- Fr₂LiInCl₆ [Fm3̄m, cubic]: HSEsol net magnetic moment 0.0 μB/atom
- Sb₂Si₃S₆ [P1̄, triclinic]: r²SCAN+rVV10 net magnetic moment 0.0 μB/atom
- MnNb₄Te₄ [P4/m, tetragonal]: r²SCAN net magnetic moment 0.0 μB/atom
- AlHf₂O₃ [Cmmm, orthorhombic]: r²SCAN net magnetic moment 0.0 μB/atom
- Ra2ThO4 [Pbca]: HSE06 net magnetic moment 0.0 μB/atom
- In₂SbTe₅ [C2/m, monoclinic]: r²SCAN+rVV10 net magnetic moment 0.0 μB/atom
- BaYNiO₄ [Cmcm, orthorhombic]: r²SCAN+U (remark: the magnetic order is undecided) net magnetic moment 0.1 μB/atom
- SrAuSnF7 [Pma2]: r²SCAN net magnetic moment 0.0 μB/atom
- YMnTe₃ [P2₁/m, monoclinic]: r²SCAN+rVV10 net magnetic moment 0.0 μB/atom
- CsCl-type CsI [Pm-3m]: r²SCANh net magnetic moment 0.0 μB/atom
- AgSi3As5 [P63mc]: r²SCAN+rVV10 net magnetic moment 0.0 μB/atom
- BiB₂Se₆ [P4₂/mnm, tetragonal]: r²SCAN+rVV10 net magnetic moment 0.0 μB/atom